Computed values

transition-state theory on rev-vdW-DF2//r²SCAN+rVV10 gives the reaction O-H* + TiCl4 → O-TiCl3* + HCl at a full inhibitor layer of bis(dimethylamino)dimethylsilane (bound by SiMe2(NMe2)2 + H* → SiC4H12N* + C2H7N; 2.1 per nm²) on amorphous SiO2 film surface with an areal OH density of 4.1/nm² (1.45 nm² cell, gas at 10 Pa) (remark: not checked against measurements; one patch of a glass that a learned potential made; the slab has a lower form; with estimated vibrations) an activation energy of the reaction from the adsorbed state, from the local Arrhenius slope at 250 °C of 0.53 eV, a log10 of the rate constant from the adsorbed state in s⁻¹ at 250 °C of 8.0, a common logarithm of the rate coefficient for the reverse process (per second) at 250 °C of 10.7 and a log10 of the reaction probability per surface collision at 250 °C of -5.9.